First-principles data

tetragonal Li₂MgZnF₆ in P4/mmm, No. 123 was studied in r2SCAN+D4, where its calculated band gap equals 4.1 eV.